First-principles data

Calculations on a neutral Ti vacancy in Ti2Ni9Zn (P4/mmm) (48-atom cell, from the pure elements) with PET-OMat-S (machine-learned potential) yield an E_form of 4.05 eV. Calculations on a Znᵢ[0] center in ZnZr₄N₃ (P6₃/mmc) (relative to the pure elements, supercell of 48 atoms) with r²SCAN yield an E_form of -1.16 eV. With PET-OMat-S (machine-learned potential), we obtain for an Asᵢ[0] center in In₇P₂As₂Sb₃ (I4̄m2) (relative to the pure elements, supercell of 28 atoms) an E_form of 1.77 eV. Calculations on a Hᵢ[0] center in Cu₁₀ZrSr (Pmmm) (relative to the pure elements, supercell of 24 atoms) with r2SCAN+rVV10 yield an E_form of -0.29 eV. With HSE06, we obtain for a Rh(Ti)[0] center (next to 4 Pd, 1 Rh and 9 Ti) in PdRhTi₄ (P4/mmm) (relative to the pure elements, supercell of 54 atoms) (remark: doubtful: it includes the strain energy of another functional's geometry) an E_form of -0.40 eV. Calculations on a Va(Nb)[0] center in TiNbCSn (P3̄m1) (relative to the pure elements, supercell of 32 atoms) with HSE06 (remark: doubtful: it includes the strain energy of another functional's geometry) yield an E_form of 2.98 eV. With r²SCAN, we obtain for a neutral O vacancy (site 1 of 5) in NbTi5O12 (C2/m) (36-atom cell, from the pure elements) (remark: doubtful) an E_form of 5.58 eV. Calculations on a neutral O vacancy in IrIn8O8 (I4/mmm) (34-atom cell, from the pure elements) with PBEsol yield an E_form of 2.24 eV. Calculations on a Sc(Ba)[0] center in PbScBa₂O₆ (Fm3̄m) (relative to the pure elements, supercell of 30 atoms) with PBEsol yield an E_form of -2.03 eV. With r2SCAN+rVV10+SOC, we obtain for a neutral Au vacancy in HfPdAu2 (Pmmn) (32-atom cell, from the pure elements) (remark: doubtful: it includes the strain energy of another functional's geometry) an E_form of 2.00 eV. Calculations on a N(P)[0] center in In₃N₂P (Cc) (relative to the pure elements, supercell of 36 atoms) with MACE-MPA-0 (machine-learned potential) yield an E_form of 0.56 eV. With r²SCAN, we obtain for a Va(Pt)[0] center (next to 4 Pt, 4 Ta and 4 Zn) in Zn₃Pt₄Ta (P4/mmm) (relative to the pure elements, supercell of 32 atoms) an E_form of 2.61 eV. Calculations on a Va(W)[0] center (next to 8 W) in W₅Nb₃ (Im3̄m) (32-atom simulation cell, Nb-rich chemical potentials) with r2SCAN+rVV10 (remark: doubtful: it includes the strain energy of another functional's geometry) yield an E_form of 5.53 eV. With PBEsol, we obtain for a neutral Pt interstitial in La2Pt4Al3Si (P-4m2) (30-atom cell, from the pure elements) an E_form of 0.73 eV. Calculations on a neutral Ca-on-Pt antisite (next to 3 Ca, 2 Ga and 4 Sn) in Ca2Pt2GaSn3 (Cm) (32-atom cell, from the pure elements) with r²SCAN (remark: doubtful) yield an E_form of 3.01 eV. With PBEsol, we obtain for a Va(Ga)[0] center (site 3 of 3) in Ga₅Co₄Rh (P4/mmm) (relative to the pure elements, supercell of 40 atoms) an E_form of 1.99 eV.